formula	space group	system	functional	remark	result
Ti2ZrSnO8	I-4	uniaxial [001] strain of +1.2%	PBEsol	-	average lateral strain -0.230 %
Ca2ZrTiO6	I4/m	-	PBE+U	-	atomic volume 12 Å3/atom
InGaBAs3	P3m1	-	PBE	-	near-Fermi-level density of states (DOS, window half-width ≈ 0.2 eV) 0.052 states/eV per atom
Ba2HfO4	I4/mmm	-	CHGNet 0.3.0 (machine-learned potential)	-	Hill-averaged shear modulus G_H 45.47 GPa; VRH Young's modulus 118.9 GPa; single-crystal elastic constant C11 192.7 GPa; single-crystal elastic constant C12 55.47 GPa; single-crystal elastic constant C13 67.55 GPa; single-crystal elastic constant C33 162.5 GPa
CdSe	Fm-3m	started as Pnma	LDA (VWN)	doubtful: it includes the strain energy of another functional's geometry	relative energy (rocksalt phase = 0) 0.14 meV/atom
InAlGe	P6_3/mmc	pressure: 8 GPa	SevenNet-l3i5 (machine-learned potential)	-	atomic volume 19 Å3/atom
Cs2Ge2Br3I3	Cm	(001) plane strained biaxially by -1.2%	PBEsol	-	calculated smallest valence-to-conduction band gap at the same k-point 0.352 eV
PtPdNi2Ge4	Pm	-	MACE-MPA-0 (machine-learned potential)	-	formation energy -0.4 eV atom⁻¹
AgO4I	I-42m	-	PBE+D3(BJ)	without LO-TO splitting	highest optical phonon frequency at Γ 764 cm^-1
CuPt-ordered InAlP2	-	(0001) plane strained biaxially by -3%	PBE	-	strain perpendicular to the (0001) plane 1.677 %
Ce2TeS	P4/mmm	-1% biaxial strain in the (100) plane	PBEsol	doubtful	magnetization M 0.3 μB/atom
HfMnZn	Ama2	on the lattice of TaMnZn	PBE	-	near-Fermi-level density of states (DOS, window half-width ≈ 0.4 eV) 0.904 states/eV per atom